Within B2GP-PLYP-D3(BJ)//ωB97X-D3(BJ), the gas-phase ion-pair formation e⁻ + SbMe3 → SbMe2⁺ + CH3⁻ + e⁻ (remark: not checked against measurements) is found to have a thermochemical reaction threshold ΔE(0 K) of 9.96 eV. The reaction Mo(PhEt)2 → C16H19Mo* + H* (by C-H scission; Mo(PhEt)2 = bis(ethylbenzene)molybdenum) at a full inhibitor layer of butanethiol (bound by BuSH → C4H9* + S* + ½ H2; 2.7 per nm²) on bare W(110) (1.48 nm² cell) was studied in rev-vdW-DF2//r²SCAN+rVV10 (remark: not checked against measurements; an unconfirmed saddle; the inhibitors move aside, over an unknown barrier), where its reaction barrier from the adsorbed state equals 1.49 eV. The reaction Si-O + NH3 → Si-NH2 + H-O of one molecule with one Si-O bond in SiO₂ in the amorphous state (mean value for 3 representative bonds) was studied in r²SCAN+rVV10 (remark: barely checked against measurements; a learned potential made the glass; probably about 0.2 eV too low, to judge by coupled cluster on molecules; at some sites it includes the molecule's move from another atom, where it may react more easily), where its activation energy relative to the molecule's lowest-energy state next to the bond equals 2.15 eV. the gas-phase reaction Hf(CH3O)(MeCp)2(CH3) + HOSiH2OSiH2OH → Hf(OSiH2OSiH2OH)(CH3O)(MeCp)(CH3) + MeCpH (second reactant: a molecular model of a pair of neighbouring silanols; surface modeled: silica; MeCpH: 1-methylcyclopentadiene) was studied in ωB97M-V//ωB97X-D3(BJ) (remark: not checked against measurements; the new group bends back onto the metal, which a surface may not allow), where its enthalpy of reaction at 298 K equals -43.4 kJ mol⁻¹, its free enthalpy of reaction ΔrG at 100 °C and 1 bar equals -41.2 kJ mol⁻¹, its free enthalpy of reaction ΔrG at 200 °C and 1 bar equals -40.3 kJ mol⁻¹, its free enthalpy of reaction ΔrG at 300 °C and 1 bar equals -39.3 kJ mol⁻¹ and its free enthalpy of reaction ΔrG at 400 °C and 1 bar equals -38.2 kJ mol⁻¹.